First-principles data

Within DFT (PBE), Zr2TiN3 (Immm) is found to have a volume of 11.4 Å³/atom.